Calculated properties

formula, system, functional, remark, portion of the band attributable to the stated motion [%]
a-SiO₂ terminated by OH at an areal density of 4.1 nm⁻², "band of the bend of OH bonded to Si (mixed with the Si-O stretch of OH bonded to Si; one mode per cell) at the reacting site after the step O-H* + (O)2Hf(NEtMe)2* → (O)3Hf(NEtMe)* + HNEtMe (earlier: Hf(NEtMe)4 binds at O-H and loses NEtMe as HNEtMe, then the grafted group loses NEtMe as HNEtMe to another O-H), cell covering 1.5 square nanometres", r²SCAN+rVV10, "one small patch, and a learned potential made the glass; the product may have lower forms", 51